{"compound": "dissociation of adsorbed CH₃NCH₂ into adsorbed CH₃NCH and H on the Al/Ir-terminated IrAl(110) surface", "method": "rev-vdW-DF2", "remark": "not checked against measurements", "energy change of the surface reaction, each species adsorbed on its own [eV]": -0.35}